DFT results

Formula & Case & Theory & Remark & Potential energy (relative to the slab at rest and the projectile far away) [eV] \\
\hline
initially adsorbate-free p(2×2) asymmetric-dimer Si(100) slab with Cl added at an areal density of 10.2 nm⁻² & one impact of a neutral 50 eV Ar atom, normal-incidence trajectory aimed 0.1 Å off the highest atom (Cl), 0.10 Å from Cl at height 1.0 Å above the top and 1.68 Å from top-level Si, slab at 0 K, at the moment the force on the projectile is greatest & r2SCAN+rVV10 on r2SCAN geometries & not checked against measurements; one trajectory, not a mean & 24.62 \\